Calculated properties

Sr2VF7 (space group P21/c) | r²SCAN+U shifted to the HSE06 gap | refractive index at 589 nm at 38° to the c axis 1.54 | real part of the refractive index for E ∥ b at 589 nm 1.54 | principal refractive index at 589 nm (38° from a) 1.55
BaMg2Ge2 (space group P4/nmm) | DFT (r2SCAN) | interband imaginary permittivity ε″ at 3 eV 20 | interband imaginary permittivity ε″ at 5 eV 5.8
Mn3TiSb2(PO4)6 (space group P1) | r²SCAN+U | formation energy -2.34 eV per atom
La2MgFeO6 (space group C2/m) | r²SCAN+U shifted to the HSE06 gap | long-wavelength refractive index 2.28 | optical dielectric constant 5.21 | index of refraction at 589 nm 2.46 | optical birefringence (λ → ∞) 0.311 | double refraction for 589 nm light 0.424 | direct-transition absorption onset at α = 1 × 10⁴ cm⁻¹ 2.33 eV